Simulation summary

isolated neutral He–Co atom pair, lowest electronic state found, relative to the separated-atom limit | scalar-relativistic LDA (remark: not checked against measurements) | interatomic potential at 2 Å 0.083 eV | interatomic potential at 2.2 Å 0.039 eV | interatomic potential at 2.4 Å 0.013 eV | interatomic potential at 2.6 Å -0.004 eV | interatomic potential at 2.8 Å -0.013 eV
SiO2 on (001) silicon (model 2), Si atom (bonded to 1 O at 1.64 Å, 1 H at 1.65 Å and 2 Si at 2.33 to 2.35 Å; bonded to the added H; 2.8 Å into the Si from the interface) at an O vacancy with added H (charge +1; 1.3 Å into the Si from the interface) in a stack | HSE06 ΔSCF (remark: atoms' shifts narrowly missed their lab check; one small model of the interface; the frozen core made Si's shifts 12% too large in test molecules) | Si 2p core-level shift (CLS) referenced to the same atom in the defect-free cell 1.15 eV